Simulation summary

crystal; symmetry; system; method; remark; result
α-quartz SiO2; P3221; Pb on Si's site, charge -1, spin 1/2, about C1 symmetry, nucleus: Pb with 4 O at 2.10 to 2.18 Å, part of the defect and with the most spin; r2SCAN on HSE06 geometries; -; Voronoi atomic spin population ρ 0.319 electrons
m-HfO2; -; defect pair of a S substitutional on O and a Ti substitutional on Hf, charge -1, spin 1/2, on the O site with 3 Hf at a mean 2.08 Å, about C1 symmetry, nucleus: Ti with 5 O at 1.91 to 2.20 Å and 1 S at 2.31 Å, part of the defect and with the most spin; HSE06; "transition-metal guests' couplings missed their lab check; the orbital term is left out, and may be large"; dipolar hyperfine constant T for ⁴⁷Ti (A∥ = a_iso + 2T) 16.7 MHz